Computed values

formula	space group	system	method	magnetic moment [μB per atom]
AlNiGd(10-10) slab	P-62m, no. 189	17.7 Å film	HISS	2.50
PtCo4(110) slab	I4/m, no. 87	8.0 Å film	DFT (r2SCAN)	1.65